Computed values

amorphous MoO3 with 4.1 × 10¹⁴ OH/cm² (model of Mo native oxide), H2O adsorbed on a full inhibitor layer of butanethiol (bound by BuSH + OH* → C4H9S* + H2O; 4.1 per nm²), 1.46 nm² supercell / r2SCAN+rVV10 (remark: one patch of a glass that a learned potential made) / shortest distance from the molecule's H to the surface's O 1.83 Å / net Bader charge of the adsorbed molecule 0.03 e